Computed values

## one Mo atom on free-standing pristine monolayer 1T-SnS2
r2SCAN+rVV10 results
remark: this method missed its lab check; a lower state that displaces an atom of the sheet isn't counted
E$_{sheet}$ + E$_{free}$ atom − E$_{sheet}$+atom at the most stable site: 4.35 eV
lowest-energy-site energy with respect to bulk molybdenum: 1.64 eV

## copper dialuminide in I4/mcm, Mn_Cu-H_i pair, θ-phase supercell with 96 lattice sites
PBEsol on rescaled r2SCAN geometries results
remark: not checked against measurements; the functionals find different magnetic states; may not be converged with the k-mesh
binding energy of the lowest-energy configuration found (positive = attractive): 0.327 eV